Computed values

crystal & symmetry & system & theory & remark & mean atomic volume [A^3/atom] \\
\hline
ScInN2 & Pmmn & - & DFT-r2SCAN & - & 12.0 \\
Ti4PtPd & P4/mmm & - & mBEEF & - & 15.7 \\
Ga2BiSbO8 & Immm & - & MACE-MPA-0 (machine-learned potential) & - & 11.8 \\
BaBO3 & P1 & at 1.5 GPa & DFT-r2SCAN & doubtful: two programs disagree under PBEsol & 14.9 \\
TiWAl & Fmm2 & - & SOGGA & - & 15.6 \\
Ga5P2As2Sb & R3m & - & GAM & - & 24.4 \\
MgHg3S3Te & Pmn21 & - & DFT-r2SCAN & - & 27.4 \\
CsLi2BiBr6 & R-3 & +1% equibiaxial strain in (10-10) & DFT-PBEsol & - & 36.3 \\
W4Pd & Fmmm & - & PET-OMat-S (machine-learned potential) & - & 15.9 \\
Ca6Si2O & Fm-3m & - & DFT-r2SCAN & - & 24.2 \\
MoTiSiGe3 & C2 & -1.5% equibiaxial strain in (010) & optB88-vdW & - & 15.6 \\
Sc2MgO4 & R3m & - & rigid-ion Morse (force field) & - & 12.5 \\
LaMnBiO6 & P312 & - & PET-OMat-S (machine-learned potential) & not the ground state & 14.3 \\
RuAl2 & Fddd & -0.5% biaxial strain in the (100) plane & rev-vdW-DF2 & - & 13.9 \\
Y3Sb2Se & P-3m1 & - & WC & - & 27.0 \\
Mo2IrSi3 & P4/mmm & - & DFT (LDA) & - & 13.3 \\